[r2SCAN] La2ScPt4Si3 (space group P-4m2): interband ε2 (0.5 eV) = 68, interband ε2 (0.75 eV) = 46, interband ε2 (1 eV) = 24, interband ε2 (1.25 eV) = 19, interband ε2 (1.5 eV) = 16, interband ε2 (2 eV) = 11
[r2SCAN] Sc3TiN4 (space group Cmmm): interband ε2 (0.5 eV) = 1.1, interband ε2 (0.75 eV) = 0.38, interband ε2 (1 eV) = 1.8, interband ε2 (1.25 eV) = 1.1, interband ε2 (1.5 eV) = 0.74, interband ε2 (2 eV) = 0.55
[r2SCAN] Sr2ScPt3As4 (space group P-4m2): interband ε2 (0.5 eV) = 47, interband ε2 (0.75 eV) = 28, interband ε2 (1 eV) = 16, interband ε2 (1.25 eV) = 12, interband ε2 (1.5 eV) = 10, interband ε2 (2 eV) = 9.8
[r2SCAN] SrIrAlSi2 (space group I-4m2): interband ε2 (0.5 eV) = 27, interband ε2 (0.75 eV) = 20, interband ε2 (1 eV) = 17, interband ε2 (1.25 eV) = 27, interband ε2 (1.5 eV) = 20, interband ε2 (2 eV) = 19
[r2SCAN] Ca2Cu5Ga5 (space group Pmmm): interband ε2 (0.5 eV) = 91, interband ε2 (0.75 eV) = 54, interband ε2 (1 eV) = 35, interband ε2 (1.25 eV) = 25, interband ε2 (1.5 eV) = 21, interband ε2 (2 eV) = 17
[r2SCAN] Ca2YMg3 (space group P4/mmm): interband ε2 (0.5 eV) = 53, interband ε2 (0.75 eV) = 29, interband ε2 (1 eV) = 19, interband ε2 (1.25 eV) = 13, interband ε2 (1.5 eV) = 12, interband ε2 (2 eV) = 10
[r2SCAN] Zr2Rh2Au (space group P4/mbm): interband ε2 (0.5 eV) = 100, interband ε2 (0.75 eV) = 57, interband ε2 (1 eV) = 38, interband ε2 (1.25 eV) = 24, interband ε2 (1.5 eV) = 20, interband ε2 (2 eV) = 17
[r2SCAN] SrCu2Ge2 (space group P4/nmm): interband ε2 (0.5 eV) = 51, interband ε2 (0.75 eV) = 27, interband ε2 (1 eV) = 23, interband ε2 (1.25 eV) = 21, interband ε2 (1.5 eV) = 16, interband ε2 (2 eV) = 7.2
[r2SCAN] CaNiGe (space group C2/m): interband ε2 (3 eV) = 8.0, interband ε2 (5 eV) = 5.8
[r2SCAN] YPdGa (space group P-62m): interband ε2 (0.5 eV) = 40, interband ε2 (0.75 eV) = 26, interband ε2 (1 eV) = 31, interband ε2 (1.25 eV) = 31, interband ε2 (1.5 eV) = 17, interband ε2 (2 eV) = 14
[r2SCAN] Ni2PdSb (space group Pmmn): interband ε2 (0.5 eV) = 39, interband ε2 (0.75 eV) = 24, interband ε2 (1 eV) = 20, interband ε2 (1.25 eV) = 17, interband ε2 (1.5 eV) = 15, interband ε2 (2 eV) = 15
[r2SCAN] Ba2Pt4CuGa3 (space group P-4m2): interband ε2 (3 eV) = 9.6, interband ε2 (5 eV) = 5.4
[r2SCAN] Sc4NS3 (space group Cmmm): interband ε2 (3 eV) = 3.2, interband ε2 (5 eV) = 7.7
[r2SCAN] YZrIn6 (space group P4/mmm): interband ε2 (3 eV) = 13, interband ε2 (5 eV) = 8.8
[r2SCAN] Ca3PdAg2 (space group Cmmm): interband ε2 (3 eV) = 3.8, interband ε2 (5 eV) = 3.3
[r2SCAN] Sr2Au2Ga3 (space group C2/m): interband ε2 (0.5 eV) = 75, interband ε2 (0.75 eV) = 48, interband ε2 (1 eV) = 29, interband ε2 (1.25 eV) = 20, interband ε2 (1.5 eV) = 17, interband ε2 (2 eV) = 13
[r2SCAN] ScPtGa2 (space group Cmcm): interband ε2 (3 eV) = 13, interband ε2 (5 eV) = 8.8
[r2SCAN] Ni3AuAl2 (space group P4/mmm): interband ε2 (3 eV) = 7.5, interband ε2 (5 eV) = 7.7
[r2SCAN] Sr3Sn2Si2 (space group Immm): interband ε2 (3 eV) = 17, interband ε2 (5 eV) = 5.8
[r2SCAN] W2Ru5Ir (space group I4/mmm): interband ε2 (3 eV) = 30, interband ε2 (5 eV) = 13
[r2SCAN] Mg3Ag3Zn2Ga (space group P-62m): interband ε2 (0.5 eV) = 140, interband ε2 (0.75 eV) = 82, interband ε2 (1 eV) = 51, interband ε2 (1.25 eV) = 25, interband ε2 (1.5 eV) = 27, interband ε2 (2 eV) = 25
[r2SCAN] Tm2Ni2In (space group Cmmm): interband ε2 (0.5 eV) = 69, interband ε2 (0.75 eV) = 45, interband ε2 (1 eV) = 28, interband ε2 (1.25 eV) = 21, interband ε2 (1.5 eV) = 23, interband ε2 (2 eV) = 15
[r2SCAN] ordered PdIn0.5Al0.5 (space group P21): interband ε2 (0.5 eV) = 36, interband ε2 (0.75 eV) = 51, interband ε2 (1 eV) = 27, interband ε2 (1.25 eV) = 27, interband ε2 (1.5 eV) = 27, interband ε2 (2 eV) = 18
[r2SCAN] YMgPdPt (space group F-43m): interband ε2 (0.5 eV) = 84, interband ε2 (0.75 eV) = 60, interband ε2 (1 eV) = 24, interband ε2 (1.25 eV) = 13, interband ε2 (1.5 eV) = 7.5, interband ε2 (2 eV) = 8.4